We ran r2SCAN+rVV10 on the reaction F* + SiMe3* → SiMe3F (ligand's removal by a reducing agent's fragment; following SiMe3F → SiMe3* + F*; the grafted Si is bonded to three Ru of the surface) on Ru(0001) surface, no adsorbates or surface termination groups (in-plane supercell area 1.01 nm²) and found that its ZPE contribution to the reaction energy, taken to the separated products is 0.05 eV. We ran r2SCAN+rVV10 on the etch step (*Si)SiCl3 → *SiCl + SiCl2(g) (SiCl2 leaving; once the site has reacted with 2 Cl2) on (100) surface of Si0.5Ge0.5 in the 2×1 reconstruction with one Cl at each end of every dimer (Si site (starting bonds Cl 2.05, Cl 2.05, Cl 2.06, Si 2.46 Å) whose 2.06 Å and 2.46 Å bonds are both broken, cell area 1.22 nm²) (remark: includes the strain of a crowded layer; may include the relief of strain in an etched pit; one random arrangement of the alloy) and found that its ΔZPE (separated products minus reactants) is -0.06 eV.